First-principles data

Crystal, Symmetry, System, Method, Volume [Å³ per atom]
In₂GaSe₂S, P3m1, at 1 GPa, r2SCAN+D3(BJ), 26